DFT results

Compound; Space group; Method; Result
CoPdPt3; #12; r2SCAN; "plasma frequency 4.23 eV; Fermi-surface rms average of v_F 3.18 ×10⁵ m/s; product of resistivity and mean free path 10.0 ×10⁻¹⁶ Ω m²; smallest intraband plasma frequency 2.68 eV; largest principal value of ω_p 6.06 eV; resistivity × MFP along the best axis 5.44 ×10⁻¹⁶ Ω m²"
ScFe4B4; P21/m; r2SCAN; "plasma frequency 2.25 eV; Fermi-surface rms average of v_F 1.91 ×10⁵ m/s; product of resistivity and mean free path 20.8 ×10⁻¹⁶ Ω m²; smallest intraband plasma frequency 1.85 eV; largest principal value of ω_p 2.55 eV; resistivity × MFP along the best axis 16.3 ×10⁻¹⁶ Ω m²"
LaY4Sc; #12; r2SCAN; "plasma frequency 1.85 eV; Fermi-surface rms average of v_F 1.92 ×10⁵ m/s; product of resistivity and mean free path 29.5 ×10⁻¹⁶ Ω m²; smallest intraband plasma frequency 1.31 eV; largest principal value of ω_p 2.51 eV; resistivity × MFP along the best axis 17.1 ×10⁻¹⁶ Ω m²"
La6Ir2TeSe3; C2/m; r2SCAN+rVV10; "plasma frequency 1.93 eV; Fermi-surface rms average of v_F 2.90 ×10⁵ m/s; product of resistivity and mean free path 43.1 ×10⁻¹⁶ Ω m²; smallest intraband plasma frequency 1.22 eV; largest principal value of ω_p 2.29 eV; resistivity × MFP along the best axis 30.2 ×10⁻¹⁶ Ω m²"
DyCo3B2; #191; r2SCAN; "plasma frequency 3.04 eV; Fermi-surface rms average of v_F 3.32 ×10⁵ m/s; product of resistivity and mean free path 19.7 ×10⁻¹⁶ Ω m²; smallest intraband plasma frequency 2.01 eV; largest principal value of ω_p 4.42 eV; resistivity × MFP along the best axis 9.59 ×10⁻¹⁶ Ω m²"
Cu2Al; #139; r2SCAN; "plasma frequency 7.78 eV; Fermi-surface rms average of v_F 11.5 ×10⁵ m/s; product of resistivity and mean free path 9.59 ×10⁻¹⁶ Ω m²; smallest intraband plasma frequency 6.51 eV; largest principal value of ω_p 8.34 eV; resistivity × MFP along the best axis 8.47 ×10⁻¹⁶ Ω m²"
Hf3Ni; #223; r2SCAN; "plasma frequency 4.14 eV; Fermi-surface rms average of v_F 3.09 ×10⁵ m/s; product of resistivity and mean free path 10.0 ×10⁻¹⁶ Ω m²"
SrMg8Ir4; I4/mmm; r2SCAN; "plasma frequency 3.64 eV; Fermi-surface rms average of v_F 4.22 ×10⁵ m/s; product of resistivity and mean free path 17.9 ×10⁻¹⁶ Ω m²; smallest intraband plasma frequency 3.34 eV; largest principal value of ω_p 3.79 eV; resistivity × MFP along the best axis 17.4 ×10⁻¹⁶ Ω m²"